compound & symmetry & system & functional & remark & result \\
\hline
tetragonal Br5 Cl1 Rb2 Sn1 & #107 & - & r²SCAN & - & enthalpy of formation -1.6 eV/atom \\
rhombohedral F1 H3 Mg8 N4 & #166 & - & WC & - & calculated bandgap energy 0.8 eV \\
triclinic Bi4 S2 Sb2 Te7 & #1 & 2D sheet, 1 layer & HSE06+D3(BJ) & doubtful: it includes the strain energy of another functional's geometry & enthalpy of formation -0.1 eV/atom \\
monoclinic Ag2 Co1 Ir1 Te4 & #10 & - & MACE-MPA-0 (machine-learned potential) & - & energy relative to the composition-weighted average of AgIrTe2 and AgCoTe2 in their R-3m forms 16.68 meV atom⁻¹ \\
orthorhombic Ir1 Rh5 V2 & #38 & - & rVV10 & doubtful: it includes the strain energy of another functional's geometry & enthalpy of formation -0.4 eV/atom \\
hexagonal InBi (indium bismuthide) & #187 & - & r²SCAN & - & length of lattice vector a 3.461 Å; lattice constant c 5.684 Å \\
Zr3SnN & Cmcm & - & PET-OMAD-S (machine-learned potential) & - & average volume per atom 18 Å³/atom \\
orthorhombic Ca2 Pb4 Se3 Te3 & #47 & - & PET-OMat-S (machine-learned potential) & - & average volume per atom 32 Å³/atom \\
orthorhombic Br2 Hg5 O4 & #72 & neutral Br antisite on the Hg site (site 3 of 3), 44-atom cell & SCAN+rVV10 & - & net spin magnetic moment per cell 1 μB; largest atomic spin magnetic moment 0.321 μB \\
Hf3Te2 & I4/mmm & Fe substituting for Hf (13-fold site), 1 in 15 & HSE06 & - & density of states within about 0.4 eV of the Fermi energy 0.388 states/eV per atom; spin polarization P close to the Fermi level 3.33 %; net spin magnetic moment per cell 3.124 μB; largest atomic spin magnetic moment 3.277 μB \\
cubic Ag3 Pt1 & #221 & Zn atom occupying a Pt lattice site, 1 in 8 & r²SCAN & - & substitutional energy -0.1 eV \\
hexagonal Al3 Cu1 Ge2 Mg3 & #189 & (10-10) surface plane, 11.6 Å film & HSE06 & - & workfunction 3.9 eV \\
rhombohedral Cu4 Mg1 Sc2 Y1 & #166 & neutral B at an interstitial site, 32-atom cell, from the pure elements & PBEsol & - & formation energy 0.7 eV \\
Zr5TiZn6 & Cmmm & - & SevenNet-0 (machine-learned potential) & doubtful: it relaxed to a cell whose proportions differ from the given one's by over 8% & average volume per atom 18 Å³/atom \\
orthorhombic Ag2 Hg1 Se2 Sn1 Te2 & #42 & Bi atom occupying a Hg lattice site, 1 in 4 & PBEsol & - & density of states within about 0.4 eV of the Fermi energy 0.174 states/eV per atom \\
tetragonal Al4 Fe4 Ga4 Sc1 & #139 & Tl atom occupying an Al lattice site, 25% Tl & PBEsol+DMFT & - & largest paramagnetic-state d-shell local moment at long times 1.031 μB; max. instantaneous d moment 1.937 μB \\